r2SCAN+rVV10 on r2SCAN geometries gives cleavage through a sheet of F on Si sites in the (001) plane of MoSi2 (I4/mmm) (C11b structure, 2.44 F per nm² or 1 per 4 primitive cells of the plane, neutral cell, cut between atomic planes 1.33 Å apart, with Si outermost on both sides) (remark: not checked against measurements) a relaxed ΔW_sep per F atom (bulk-to-surface E_seg, negative if embrittling) of -3.25 eV, a relative change in relaxed W_sep vs. the pure crystal of -23.2 % and a Griffith work of fracture after relaxation (both fracture surfaces together) of 4.21 J/m^2.